Zr<sub>5</sub>TaRu<sub>8</sub>Ga<sub>2</sub> (space group #10) (+2.4% equibiaxial strain in (100)) was studied in DFT-r2SCAN, where its mean density of states in a window of roughly ±0.4 eV centred on E<sub>F</sub> equals 0.296 states/eV per atom, its E(ε) − E(0) equals 18.41 meV per atom and its average in-plane normal stress (+ tensile, − compressive) equals 7.383 GPa.